DFT results

ligand redistribution NbF₅(g) + SiH₂Cl₂(g) → NbClF₄(g) + SiH₂ClF(g) by transition-state theory with Eckart tunneling on r²SCAN-D4//ωB97X-D3(BJ) (remark: not checked against measurements) => log10 k at 100 °C (high-pressure limit, k in cm³ molecule⁻¹ s⁻¹) -20.7, log10 k at 200 °C (high-pressure limit, k in cm³ molecule⁻¹ s⁻¹) -19.4, log10 k at 300 °C (high-pressure limit, k in cm³ molecule⁻¹ s⁻¹) -18.5, log10 k at 400 °C (high-pressure limit, k in cm³ molecule⁻¹ s⁻¹) -17.9
hydroxylated monoclinic HfO2(-111), with 2.3 terminal OH, 2.3 bridging OH and 2.3 H2O per nm², band of the scissor of OH2 bonded to Hf (3 modes per cell), 1.3 nm² cell by r²SCAN+rVV10 (remark: not checked against measurements) => infrared intensity per cell for polarization perpendicular to the surface 14 km/mol